Calculated properties

- hexagonal Cu6AuAl in P-6m2: HSE calculated bandgap 0.0 eV